When an O atom (bonded to 2 In and 1 Ga; to 1 In, 1 Ga and 1 Zn without the defect; 3.63 Å from the defect) at an O vacancy (charge +2; the missing O was bonded to 2 In and 1 Ga; nearest metals Ga at 2.0 Å, In at 2.4 Å, Zn at 2.8 Å, Ga at 2.8 Å and In at 2.8 Å) in amorphous InGaZnO4 of low density (4.75 g/cm³) is calculated with DFT-r2SCAN (remark: such values missed their lab check; a learned potential made the glass; includes a lasting rearrangement of the glass), the ¹⁷O NMR quadrupolar coupling parameter C_Q is 4.92 MHz and the quadrupole asymmetry parameter η is 0.49.